transition-state theory on r²SCAN+rVV10 run on clean (110) surface of tungsten, reaction Hf(NMe2)4 → C8H23HfN4* + H* (by C-H scission; Hf(NMe2)4 = tetrakis(dimethylamido)hafnium) at a full inhibitor layer of acetic acid (bound by AcOH → C2H3O2* + ½ H2; 7.4 per nm²), less one molecule per cell,, 1.48 nm² surface unit cell, gas-phase pressure of 10 Pa (remark: not checked against measurements; a product has no bond to the surface, and might desorb; with estimated vibrations) finished: log10 of the reverse rate constant in s⁻¹ (250 °C) = 5.1